Calculated properties

## Rb<sub>2</sub>O<sub>2</sub> [Immm]
DFT (r2SCAN) results
formation energy: -1.12 eV/atom
observed: formation enthalpy = -472 kJ/mol (298 K)

## ZrMoP [P-62m]
DFT (r2SCAN) results
volume: 16.0 Å³/atom

## CsCl-type CsF [Pm-3m]
r²SCAN+rVV10 results
formation energy: -2.87 eV/atom
observed: CsF (B1, Fm-3m): formation enthalpy = -530.8 kJ/mol (298 K)

## ordered Ba<sub>0.5</sub>Sr<sub>0.5</sub>Al<sub>4</sub> [P4/mmm]
DFT (r2SCAN) results
magnetic moment: 0.00 μB/atom

## Mg<sub>2</sub>SnS<sub>4</sub> [I4/mmm]
DFT (LDA) results
computed band gap: 0.00 eV
observed: Mg2SnS4 (orthorhombic, Pnma): band gap = 2.05 eV (approximate)

## Na<sub>2</sub>TlAs<sub>5</sub>S<sub>9</sub> [P1]
r²SCAN+rVV10 results
energy above competing phases: 29 meV/atom

## Rb<sub>2</sub>Sr<sub>2</sub>W<sub>3</sub>O<sub>12</sub> [R-3m]
DFT (r2SCAN) results
remark: without LO-TO splitting
highest zone-center phonon: 955 cm-1

## V5Ni4P4 [I4/m]
a learned potential, quasi-harmonic to first order, on a structure that the potential relaxed and DFT didn't results
mean linear thermal expansion at 300 K by a learned potential: 8.5 10⁻⁶/K
mean linear thermal expansion from 300 to 1000 K by a learned potential: 9.4 10⁻⁶/K
mean Grüneisen parameter at 300 K by a learned potential: 1.75
thermal pressure coefficient at 300 K by a learned potential: 5.29 MPa/K
thermal expansion along a at 300 K by a learned potential: 7.1 10⁻⁶/K
thermal expansion along b at 300 K by a learned potential: 7.1 10⁻⁶/K